We ran r2SCAN on tetragonal Al2Fe3In [P4/mmm, no. 123] (remark: doubtful; without LO-TO splitting) and found that its highest phonon wavenumber at q = 0 (without LO–TO splitting) is 396 cm-1.

We ran HSE06 on monoclinic CdHgMg2Se4 [Pm, no. 6] (on the lattice of Mg2CdHgTe4) (remark: without LO-TO splitting) and found that its highest phonon wavenumber at q = 0 (without LO–TO splitting) is 276 cm-1.